Computed values

| compound | symmetry | functional | cell volume per atom [Å³/atom] |
|---|---|---|---|
| HoIr3B | Pm-3m, No. 221 | PBEsol | 14.5 |